{"formula": "orthorhombic InSc3O2", "sg": "Pmmn, no. 59", "case": "Ge substituting for In (GeIn), 1 out of 4", "xc": "MGGAC", "density of states within about 0.4 eV of the Fermi level [states/eV per atom]": 0.326}
{"formula": "monoclinic CuCo2VZr2", "sg": "C2/m, no. 12", "xc": "PBEsol+SOC", "density of states within about 0.4 eV of the Fermi level [states/eV per atom]": 1.111}
{"formula": "Fe2B", "sg": "I4/mcm", "case": "Pd substituting for Fe, 1 in 16", "xc": "r2SCAN", "density of states within about 0.4 eV of the Fermi level [states/eV per atom]": 0.445, "spin polarisation near the Fermi level [%]": -42.58, "net spin moment of the cell [μB]": 35.11, "largest spin moment on one atom [μB]": 2.620}
{"formula": "trigonal In2Mg7", "sg": "P-31m, no. 162", "xc": "r2SCAN-L", "density of states within about 0.4 eV of the Fermi level [states/eV per atom]": 0.399}
{"formula": "monoclinic In5CuPd6", "sg": "C2/m, no. 12", "case": "neutral Cu antisite on the In site (CuIn) (site 1 of 3), 24-atom supercell", "xc": "HSE06", "density of states within about 0.4 eV of the Fermi level [states/eV per atom]": 0.298}
{"formula": "hexagonal Hf4C3S", "sg": "P6_3/mmc, no. 194", "case": "neutral C vacancy defect (VC) (site 1 of 2), 48-atom supercell", "xc": "r2SCAN+SOC", "density of states within about 0.4 eV of the Fermi level [states/eV per atom]": 0.265}
{"formula": "hexagonal Cr3NbTa3", "sg": "P-6m2, no. 187", "xc": "HISS", "density of states within about 0.4 eV of the Fermi level [states/eV per atom]": 0.537, "energy of mixing from Ta4Cr3 and Nb4Cr3 in the P6/mmm structure [meV/atom]": -3.379}
{"formula": "hexagonal NiPo", "sg": "P6_3/mmc, no. 194", "case": "Mn substituting for Ni (MnNi), 1 out of 16", "xc": "r2SCAN+rVV10", "density of states within about 0.4 eV of the Fermi level [states/eV per atom]": 0.607, "spin polarisation near the Fermi level [%]": -1.08, "net spin moment of the cell [μB]": 4.05, "largest spin moment on one atom [μB]": 4.071}
{"formula": "rhombohedral Zn3AuMg4", "sg": "R-3m, no. 166", "case": "Pd substituting for Au (PdAu), 1 out of 4", "xc": "AM05", "density of states within about 0.4 eV of the Fermi level [states/eV per atom]": 0.302}
{"formula": "tetragonal Pd6YSb", "sg": "P4/mmm, no. 123", "case": "Pb substituting for Sb (PbSb), 1 out of 4", "xc": "r2SCAN", "density of states within about 0.4 eV of the Fermi level [states/eV per atom]": 0.390}
{"formula": "tetragonal Rh5VSc2B2", "sg": "P4/mbm, no. 127", "case": "neutral Rh vacancy defect (Va_Rh) (4-fold site), 40-atom supercell", "xc": "HSEsol", "density of states within about 0.4 eV of the Fermi level [states/eV per atom]": 0.237, "spin polarisation near the Fermi level [%]": 22.91, "net spin moment of the cell [μB]": 7.013, "largest spin moment on one atom [μB]": 1.480}
{"formula": "cubic AlCoSi", "sg": "F-43m, no. 216", "case": "Cu substituting for Co (CuCo), 1 out of 8", "xc": "r2SCAN", "density of states within about 0.4 eV of the Fermi level [states/eV per atom]": 0.573}
{"formula": "orthorhombic AlAg5Au2", "sg": "Pbam, no. 55", "xc": "HSE06", "density of states within about 0.4 eV of the Fermi level [states/eV per atom]": 0.245}
{"formula": "hexagonal Sc5Si3", "sg": "P6_3/mcm, no. 193", "case": "Zr substituting for Sc (ZrSc) (15-fold site), 1 out of 20", "xc": "PBEsol", "density of states within about 0.4 eV of the Fermi level [states/eV per atom]": 0.692}
{"formula": "monoclinic Sn4CoRuCa2", "sg": "Pm, no. 6", "xc": "BEEF-vdW", "density of states within about 0.4 eV of the Fermi level [states/eV per atom]": 0.580}
{"formula": "tetragonal ordered ScAs0.5Sb0.5", "sg": "P4/mmm, no. 123", "xc": "HSE12s", "density of states within about 0.4 eV of the Fermi level [states/eV per atom]": 0.094}
{"formula": "Mg4IrRhGe2", "sg": "P-6m2", "case": "Si substituting for Ge (next to 3 Ir), 1 in 8", "xc": "HSE06", "remark": "doubtful", "density of states within about 0.4 eV of the Fermi level [states/eV per atom]": 0.197}
{"formula": "Y4ScS5", "sg": "I4/mmm", "case": "neutral S vacancy (next to 1 Sc and 5 Y), 50-atom cell", "xc": "HSE06", "density of states within about 0.4 eV of the Fermi level [states/eV per atom]": 0.404}
{"formula": "tetragonal NiNa2KO2", "sg": "I4/mmm, no. 139", "case": "Sn substituting for Ni (SnNi), 1 out of 5", "xc": "HSE06", "remark": "doubtful: it relaxed to a cell whose proportions differ from the given one's by over 8%", "density of states within about 0.4 eV of the Fermi level [states/eV per atom]": 0.002, "net spin moment of the cell [μB]": 5, "largest spin moment on one atom [μB]": 0.966}
{"formula": "triclinic MoTa3", "sg": "P-1, no. 2", "case": "neutral Ta vacancy defect (VTa) (site 3 of 3), 32-atom supercell", "xc": "r2SCAN", "density of states within about 0.4 eV of the Fermi level [states/eV per atom]": 0.961}
{"formula": "L11 CuPt", "sg": "R-3m, no. 166", "case": "Al substituting for Cu (AlCu), 1 out of 16", "xc": "PBEsol", "density of states within about 0.4 eV of the Fermi level [states/eV per atom]": 0.498}
{"formula": "tetragonal ordered W0.5Mo0.5Ge0.25Si1.75", "sg": "P4mm, no. 99", "case": "neutral Ge vacancy defect (VGe), 48-atom supercell", "xc": "SOGGA", "density of states within about 0.4 eV of the Fermi level [states/eV per atom]": 0.255}
{"formula": "tetragonal TaZr5Ge4", "sg": "P4/m, no. 83", "case": "Si substituting for Ge (SiGe), 1 out of 12", "xc": "optB88-vdW", "density of states within about 0.4 eV of the Fermi level [states/eV per atom]": 0.640}
{"formula": "tetragonal Bi2Ca4Sb", "sg": "I-42d, no. 122", "xc": "PBEsol", "density of states within about 0.4 eV of the Fermi level [states/eV per atom]": 0.587}